Calculated properties

Crystal & Case & Theory & Remark & Result \\
\hline
clean ruthenium (10-10) surface & tetrakis(dimethylamido)hafnium adsorbed on a full inhibitor layer of (dimethylamino)trimethylsilane (bound by SiMe3(NMe2) → SiC5H14N* + ½ H2; 2.2 per nm²), less one molecule per cell,, 0.92 nm² cell & transition-state theory on optB88-vdW//r2SCAN+rVV10 & not checked against measurements; crowded by its periodic images; its electronic state is in doubt; r2SCAN+rVV10's magnetism here may be an artefact; with estimated vibrations & Arrhenius activation energy E_a,des for desorption of the intact molecule, T = 250 °C 1.33 eV; log10 k_des (k_des in s⁻¹) for desorption of the intact molecule at 150 °C 3.2; log10 k_des (k_des in s⁻¹) for desorption of the intact molecule at 250 °C 6.2; log10 k_des (k_des in s⁻¹) for desorption of the intact molecule at 350 °C 8.3 \\
bare TiN(100) & MoO2Cl2 adsorbed on a full inhibitor layer of butanoic acid (bound by nPrCOOH → C4H7O2* + ½ H2; 5.6 per nm²), less one molecule per cell,, 1.78 nm² cell & transition-state theory on rev-vdW-DF2//r2SCAN+rVV10 & not checked against measurements; it binds more strongly between the inhibitors; the adsorbed precursor is ionized, so this holds only at about one per cell; with estimated vibrations & Arrhenius activation energy E_a,des for desorption of the intact molecule, T = 400 °C 0.48 eV; log10 k_des (k_des in s⁻¹) for desorption of the intact molecule at 250 °C 11.8; log10 k_des (k_des in s⁻¹) for desorption of the intact molecule at 400 °C 12.9 \\
amorphous SiO2 with 4.1 OH per nm² & bis(ethylcyclopentadienyl)ruthenium adsorbed on a full inhibitor layer of phenylphosphonic acid (bound by PhPO3H2 + OH* → PC6H6O3* + H2O; 3.4 per nm²), less one molecule per cell,, 1.45 nm² cell & transition-state theory on HSE06-D3(BJ)//r2SCAN+rVV10 & not checked against measurements; one patch of a glass that a learned potential made; the slab has a lower form; with estimated vibrations & Arrhenius activation energy E_a,des for desorption of the intact molecule, T = 250 °C 0.70 eV; log10 k_des (k_des in s⁻¹) for desorption of the intact molecule at 150 °C 9.8; log10 k_des (k_des in s⁻¹) for desorption of the intact molecule at 250 °C 11.5; log10 k_des (k_des in s⁻¹) for desorption of the intact molecule at 350 °C 12.5 \\
AlN(0001), with NH2 on three in four of the top Al atoms and NH3 on the rest, carrying the product of N-H* + MoOCl4 → N-MoOCl3* + HCl & H2 adsorbed, 1.00 nm² cell & transition-state theory on HSE06-D3(BJ)//r2SCAN+rVV10 & not checked against measurements; the polar slab has an unscreened field; the precursor's own reaction is doubtful & Arrhenius activation energy E_a,des for desorption of the intact molecule, T = 250 °C 0.03 eV \\
a-HfO2 (6.7 OH/nm²) & tetrakis(dimethylamido)hafnium adsorbed on a full inhibitor layer of (3-aminopropyl)triethoxysilane (bound by APTES + H* → SiC7H18NO2* + C2H6O; 1.7 per nm²), 1.19 nm² cell & transition-state theory on rev-vdW-DF2//r2SCAN+rVV10 & not checked against measurements; one patch of a glass that a learned potential made; with estimated vibrations & Arrhenius activation energy E_a,des for desorption of the intact molecule, T = 250 °C 0.68 eV; log10 k_des (k_des in s⁻¹) for desorption of the intact molecule at 150 °C 11.0; log10 k_des (k_des in s⁻¹) for desorption of the intact molecule at 250 °C 12.6 \\
clean copper (110) surface & MoO2Cl2 adsorbed on a full inhibitor layer of (dimethylamino)trimethylsilane (bound by SiMe3(NMe2) → SiC5H14N* + ½ H2; 1.9 per nm²), less one molecule per cell,, 1.08 nm² cell & transition-state theory on r2SCAN+rVV10 & not checked against measurements; with estimated vibrations & Arrhenius activation energy E_a,des for desorption of the intact molecule, T = 400 °C 2.65 eV; log10 of the pre-exponential factor for molecular desorption in s⁻¹ at 400 °C 17.2; log10 k_des (k_des in s⁻¹) for desorption of the intact molecule at 250 °C -8.4; log10 k_des (k_des in s⁻¹) for desorption of the intact molecule at 400 °C -2.7; log10 k_des (k_des in s⁻¹) for desorption of the intact molecule at 550 °C 0.9 \\
amorphous Si3N4 with 4.3 F and 4.3 NH per nm² & bis(cyclopentadienyl)ruthenium adsorbed, 1.16 nm² cell & transition-state theory on rev-vdW-DF2//r2SCAN+rVV10 & not checked against measurements; one patch of a glass that a learned potential made; the slab has a lower form & Arrhenius activation energy E_a,des for desorption of the intact molecule, T = 250 °C 0.47 eV; log10 k_des (k_des in s⁻¹) for desorption of the intact molecule at 150 °C 10.8; log10 k_des (k_des in s⁻¹) for desorption of the intact molecule at 250 °C 11.9; log10 k_des (k_des in s⁻¹) for desorption of the intact molecule at 350 °C 12.6; log10 k_des (k_des in s⁻¹) for desorption of the intact molecule at 450 °C 13.1 \\
clean molybdenum (110) surface & MoO2Br2 adsorbed on a full inhibitor layer of butanethiol (bound by BuSH → C4H9S* + ½ H2; 5.9 per nm²), 1.54 nm² cell & transition-state theory on rev-vdW-DF2//r2SCAN+rVV10 & not checked against measurements; it binds more strongly between the inhibitors; rates may be too high at low temperature; the adsorbed precursor is ionized, so this holds only at about one per cell; with estimated vibrations & Arrhenius activation energy E_a,des for desorption of the intact molecule, T = 400 °C 0.53 eV; log10 k_des (k_des in s⁻¹) for desorption of the intact molecule at 250 °C 11.8; log10 k_des (k_des in s⁻¹) for desorption of the intact molecule at 400 °C 13.0 \\
bare cubic TaN(100), distorted & HfCl4 adsorbed on a full inhibitor layer of acetic acid (bound by AcOH → C2H3O2* + ½ H2; 5.2 per nm²), less one molecule per cell,, 1.54 nm² cell & transition-state theory on rev-vdW-DF2//r2SCAN+rVV10 & not checked against measurements; its electronic state is in doubt; the ideal slab's distortion is peculiar to this cell; with estimated vibrations & Arrhenius activation energy E_a,des for desorption of the intact molecule, T = 250 °C 2.48 eV; log10 k_des (k_des in s⁻¹) for desorption of the intact molecule at 150 °C -11.6; log10 k_des (k_des in s⁻¹) for desorption of the intact molecule at 250 °C -5.9; log10 k_des (k_des in s⁻¹) for desorption of the intact molecule at 350 °C -2.1 \\
wurtzite CoO(0001) with 5.7 bridging OH per nm² (a model of cobalt's native oxide), carrying the product of Ru(EtCp)2 → C14H17Ru* + H* (by C-H scission, and then H2O leaves to the gas, taking the surface's OH with it) & H2 adsorbed, 1.40 nm² cell & transition-state theory on HSE06-D3(BJ)//r2SCAN+rVV10 & not checked against measurements; the precursor's own reaction is doubtful & Arrhenius activation energy E_a,des for desorption of the intact molecule, T = 250 °C 0.03 eV; log10 k_des (k_des in s⁻¹) for desorption of the intact molecule at 150 °C 12.3; log10 k_des (k_des in s⁻¹) for desorption of the intact molecule at 250 °C 12.4; log10 k_des (k_des in s⁻¹) for desorption of the intact molecule at 350 °C 12.4; log10 k_des (k_des in s⁻¹) for desorption of the intact molecule at 450 °C 12.4 \\
amorphous WO3 with an OH density of 4.1 nm⁻², as a model of native W oxide & bis(ethylbenzene)molybdenum adsorbed, 1.46 nm² cell & transition-state theory on HSE06-D3(BJ)//r2SCAN+rVV10 & not checked against measurements; an electron probably moves on adsorption; its electronic state is in doubt; one patch of a glass that a learned potential made; the adsorbed molecule is an ion & Arrhenius activation energy E_a,des for desorption of the intact molecule, T = 250 °C 1.37 eV; log10 k_des (k_des in s⁻¹) for desorption of the intact molecule at 150 °C 1.9; log10 k_des (k_des in s⁻¹) for desorption of the intact molecule at 250 °C 5.0; log10 k_des (k_des in s⁻¹) for desorption of the intact molecule at 350 °C 7.2; log10 k_des (k_des in s⁻¹) for desorption of the intact molecule at 450 °C 8.7 \\
clean tungsten (110) surface & isopropoxodimethylaluminium adsorbed on a full inhibitor layer of aniline (bound by aniline → C6H6N* + ½ H2; 2.7 per nm²), less one molecule per cell,, 1.48 nm² cell & transition-state theory on r2SCAN+rVV10 & not checked against measurements; with estimated vibrations & Arrhenius activation energy E_a,des for desorption of the intact molecule, T = 250 °C 2.19 eV; log10 of the pre-exponential factor for molecular desorption in s⁻¹ at 250 °C 19.9; log10 k_des (k_des in s⁻¹) for desorption of the intact molecule at 150 °C -6.2; log10 k_des (k_des in s⁻¹) for desorption of the intact molecule at 250 °C -1.2; log10 k_des (k_des in s⁻¹) for desorption of the intact molecule at 350 °C 2.2 \\
clean cobalt (0001) surface & dicarbonyl(cyclopentadienyl)cobalt adsorbed on a full inhibitor layer of (dimethylamino)trimethylsilane (bound by SiMe3(NMe2) → SiC5H14N* + ½ H2; 2.0 per nm²), 1.47 nm² cell & transition-state theory on r2SCAN+rVV10 & not checked against measurements; with estimated vibrations & Arrhenius activation energy E_a,des for desorption of the intact molecule, T = 250 °C 1.78 eV; log10 of the pre-exponential factor for molecular desorption in s⁻¹ at 250 °C 18.7; log10 k_des (k_des in s⁻¹) for desorption of the intact molecule at 150 °C -2.6; log10 k_des (k_des in s⁻¹) for desorption of the intact molecule at 250 °C 1.5; log10 k_des (k_des in s⁻¹) for desorption of the intact molecule at 350 °C 4.3 \\
clean iridium (111) surface & tetrakis(dimethylamido)hafnium adsorbed on a full inhibitor layer of (dimethylamino)trimethylsilane (bound by SiMe3(NMe2) → SiC5H14N* + ½ H2; 1.9 per nm²), less one molecule per cell,, 1.59 nm² cell & transition-state theory on rev-vdW-DF2//r2SCAN+rVV10 & not checked against measurements; with estimated vibrations & Arrhenius activation energy E_a,des for desorption of the intact molecule, T = 250 °C 2.36 eV; log10 k_des (k_des in s⁻¹) for desorption of the intact molecule at 150 °C -3.7; log10 k_des (k_des in s⁻¹) for desorption of the intact molecule at 250 °C 1.7; log10 k_des (k_des in s⁻¹) for desorption of the intact molecule at 350 °C 5.4 \\
clean CoSi2(111) surface with Si-Co-Si trilayer termination & aniline adsorbed, 1.10 nm² cell & transition-state theory on optB88-vdW//r2SCAN+rVV10 & not checked against measurements & Arrhenius activation energy E_a,des for desorption of the intact molecule, T = 250 °C 0.95 eV; log10 k_des (k_des in s⁻¹) for desorption of the intact molecule at 150 °C 6.5; log10 k_des (k_des in s⁻¹) for desorption of the intact molecule at 250 °C 8.7; log10 k_des (k_des in s⁻¹) for desorption of the intact molecule at 350 °C 10.2; log10 k_des (k_des in s⁻¹) for desorption of the intact molecule at 450 °C 11.2 \\
a-Al2O3 (7.2 OH/nm²) & trimethylindium adsorbed on a full inhibitor layer of (dimethylamino)trimethylsilane (bound by SiMe3(NMe2) + H* → SiC3H9* + C2H7N; 2.7 per nm²), 1.11 nm² cell & transition-state theory on r2SCAN+rVV10 & not checked against measurements; one patch of a glass that a learned potential made; the slab has a lower form; with estimated vibrations & Arrhenius activation energy E_a,des for desorption of the intact molecule, T = 250 °C 0.59 eV; log10 of the pre-exponential factor for molecular desorption in s⁻¹ at 250 °C 16.3; log10 k_des (k_des in s⁻¹) for desorption of the intact molecule at 150 °C 9.3; log10 k_des (k_des in s⁻¹) for desorption of the intact molecule at 250 °C 10.7; log10 k_des (k_des in s⁻¹) for desorption of the intact molecule at 350 °C 11.6 \\